Simulation summary

| Crystal | Functional | Remark | Thermodynamic threshold (T = 0 K) [eV] |
|---|---|---|---|
| gas-phase dissociative ionization e⁻ + AgCl(PMe3) → Ag(PMe3)⁺ + Cl + 2 e⁻ | PBE0-D3(BJ)//ωB97X-D3(BJ) | not checked against measurements | 9.60 |
| gas-phase ion-pair dissociation e⁻ + BF(OH₂) → B(OH₂)⁺ + F⁻ + e⁻ | r2SCAN-D4//ωB97X-D3(BJ) | not checked against measurements; the neutral has a lower form | 10.63 |
| dissociative (e,2e) reaction of gas-phase HfOCl leading to neutral HfCl and the O⁺ ion | B2GP-PLYP-D3(BJ)//ωB97X-D3(BJ) | not checked against measurements; spin-contaminated | 21.31 |
| the gas-phase ion-pair formation e⁻ + FeO(OH) → Fe(OH)⁺ + O⁻ + e⁻ | PBE0-D3(BJ)//ωB97X-D3(BJ) | not checked against measurements; a ground state's spin is unsure | 10.62 |